First-principles data

At the TASK level, substitutional Sb at a Si dangling-bond site back-bonded to three N atoms near the SiO<sub>2</sub>/Si<sub>3</sub>N<sub>4</sub> interface (within non-crystalline Si<sub>3</sub>N<sub>4</sub>, 6.8 Å from interface no. 1) (remark: one site in one model; a metastable level in HSE06; the defect moves or rebonds away from this site; the same calculation in HSE06 missed its lab check) shows a transition level above valence band of amorphous Si3N4 (-1/-2) of 2.22 eV.